VReBr6 (P31m, No. 157) / r2SCAN+U+rVV10 / calculated minimum direct band gap: 1.15 eV
CoHfF6 (P-1) / r2SCAN+U / average volume per atom: 14.7 Å3/atom
CdGaAlS4 (P222, No. 16) / HSEsol / calculated minimum direct band gap: 3.12 eV / D_calc: 3.63 g/cc / E_compound − E_competing phases: 33 meV per atom
BaVRuH6 (Fdd2, No. 43) / r2SCAN / net magnetization: 0.33 μ_B/atom
B20 NiSi / r2SCAN / shear modulus: 45.8 GPa / Young's modulus: 128 GPa; vs experimental value: NiSi (Pnma): Young's modulus 132 GPa (average for polycrystalline thin film)
PbZnF4 (I41/a) / HSE06 / calculated VBM–CBM gap: 5.75 eV
Ba2MnAs2 (Ibam, No. 72), double counting: following, kelvin: 600 / PBEsol+DMFT at 600 K, paramagnetic / DMFT band gap in the paramagnetic phase: 0.7 eV / largest long-lived local moment along one axis in paramagnetic DMFT: 4.7 Bohr magnetons / maximum DMFT instantaneous local moment √⟨m_z²⟩: 4.70 Bohr magnetons
La3Ir7B2 (R-3m, No. 166) / PBE / net magnetization: 0.00 μ_B/atom